Simulation summary

We ran r2SCAN on Ba5Si2As in I4/mcm and found that its nearest neighbours (Si–Si) is 2.49 Å, its nearest neighbours (Ba–Si) is 3.39 Å and its nearest neighbours (Ba–As) is 3.59 Å.